PdCo2Te6 (No. 162); Meep, on r²SCAN+rVV10; wire-grid extinction ratio at 365 nm: 25.1 dB; wire-grid transmittance at 365 nm: 66 %
PrLiGe (No. 129); Meep, on r²SCAN; wire-grid extinction ratio at 365 nm: 31.4 dB; wire-grid transmittance at 365 nm: 65 %
inverse perovskite InTi3N, gap: HSE06, wavelength: 365, period: 100, width: 30, height: 150; Meep, on PBEsol; wire-grid extinction ratio at 365 nm: 25.4 dB; wire-grid transmittance at 365 nm: 65 %
Ga3OsU (No. 221); Meep, on r²SCAN; wire-grid extinction ratio at 365 nm: 33.2 dB; wire-grid transmittance at 365 nm: 64 %
Ho4PS3 (No. 139); Meep, on r²SCAN; wire-grid extinction ratio at 365 nm: 7.2 dB; wire-grid transmittance at 365 nm: 76 %
VPaO5 (No. 15); Meep, on r²SCAN+rVV10 with the gap of HSE06; wire-grid extinction ratio at 365 nm: 0.0 dB; wire-grid transmittance at 365 nm: 96 %
In3Pd4Ca2 (No. 12); Meep, on r²SCAN; wire-grid extinction ratio at 365 nm: 17.6 dB; wire-grid transmittance at 365 nm: 62 %
Sn2Ba3 (No. 127); Meep, on r²SCAN+rVV10; wire-grid extinction ratio at 365 nm: 19.3 dB; wire-grid transmittance at 365 nm: 64 %
ScLa4Te5 (No. 166); Meep, on r²SCAN+rVV10; wire-grid extinction ratio at 365 nm: 10.4 dB; wire-grid transmittance at 365 nm: 78 %
Heusler MnCo2Si; Meep, on r²SCAN; wire-grid extinction ratio at 365 nm: 42.6 dB; wire-grid transmittance at 365 nm: 64 %
tetragonal Mn2Sb (No. 129); Meep, on r²SCAN; wire-grid extinction ratio at 365 nm: 27.6 dB; wire-grid transmittance at 365 nm: 66 %
CsCrV2O7 (P2/c); Meep, on r²SCAN+U with the gap of HSE06; wire-grid extinction ratio at 365 nm: 1.4 dB; wire-grid transmittance at 365 nm: 93 %
ScZrN2 (R-3m); Meep, on r²SCAN; wire-grid extinction ratio at 365 nm: 6.2 dB; wire-grid transmittance at 365 nm: 80 %
Pt3Gd (No. 221); Meep, on r²SCAN; wire-grid extinction ratio at 365 nm: 30.5 dB; wire-grid transmittance at 365 nm: 67 %
Mo4Gd2O15 (No. 2); Meep, on r²SCAN+U with the gap of HSE06; wire-grid extinction ratio at 365 nm: 0.0 dB; wire-grid transmittance at 365 nm: 96 %
NiCoMg (No. 38); Meep, on r²SCAN; wire-grid extinction ratio at 365 nm: 22.4 dB; wire-grid transmittance at 365 nm: 66 %
Al2Pt2Y (No. 139); Meep, on r²SCAN; wire-grid extinction ratio at 365 nm: 20.6 dB; wire-grid transmittance at 365 nm: 65 %
Ta6Fe16Si7 (Fm-3m), gap: HSE06, wavelength: 365, period: 100, width: 30, height: 150; Meep, on PBEsol; wire-grid extinction ratio at 365 nm: 32.0 dB; wire-grid transmittance at 365 nm: 68 %
Mn3As (No. 63); Meep, on r²SCAN; wire-grid extinction ratio at 365 nm: 30.1 dB; wire-grid transmittance at 365 nm: 65 %
Ta2Cr2O11 (No. 166); Meep, on r²SCAN with the gap of HSE06; wire-grid extinction ratio at 365 nm: 1.5 dB; wire-grid transmittance at 365 nm: 94 %
Zn2SrSb2 (No. 164), gap: HSE06, wavelength: 365, period: 100, width: 30, height: 150; Meep, on PBEsol; wire-grid extinction ratio at 365 nm: 37.5 dB; wire-grid transmittance at 365 nm: 65 %
V2Au2O7 (No. 15); Meep, on r²SCAN+U with the gap of HSE06; wire-grid extinction ratio at 365 nm: 3.9 dB; wire-grid transmittance at 365 nm: 82 %
GaCuGeS4 (No. 82); Meep, on r²SCAN+rVV10 with the gap of HSE06; wire-grid extinction ratio at 365 nm: 13.5 dB; wire-grid transmittance at 365 nm: 77 %
Ba2N (No. 166); Meep, on r²SCAN; wire-grid extinction ratio at 365 nm: 14.2 dB; wire-grid transmittance at 365 nm: 63 %
Cd5NiCo4 (No. 123), gap: HSE06, wavelength: 365, period: 100, width: 30, height: 150; Meep, on r²SCAN; wire-grid extinction ratio at 365 nm: 28.3 dB; wire-grid transmittance at 365 nm: 66 %
La4TlTe3 (No. 139); Meep, on r²SCAN+rVV10; wire-grid extinction ratio at 365 nm: 14.7 dB; wire-grid transmittance at 365 nm: 72 %
IrFeCa2O6 (No. 14); Meep, on r²SCAN with the gap of HSE06; wire-grid extinction ratio at 365 nm: 11.7 dB; wire-grid transmittance at 365 nm: 72 %
BiHf (No. 63); Meep, on r²SCAN; wire-grid extinction ratio at 365 nm: 38.0 dB; wire-grid transmittance at 365 nm: 63 %
orthorhombic perovskite CoLuO3, gap: G0W0, wavelength: 365, period: 100, width: 30, height: 150; Meep, on r²SCAN with the gap of G0W0 from r²SCAN; wire-grid extinction ratio at 365 nm: 10.6 dB; wire-grid transmittance at 365 nm: 75 %
Ru2Bi5O12 (No. 12); Meep, on r²SCAN with the gap of HSE06; wire-grid extinction ratio at 365 nm: 8.5 dB; wire-grid transmittance at 365 nm: 79 %
ZnCu2Si (No. 225); Meep, on r²SCAN; wire-grid extinction ratio at 365 nm: 26.4 dB; wire-grid transmittance at 365 nm: 76 %
Ni3Y3Sb4 (No. 220); Meep, on r²SCAN+rVV10; wire-grid extinction ratio at 365 nm: 36.4 dB; wire-grid transmittance at 365 nm: 64 %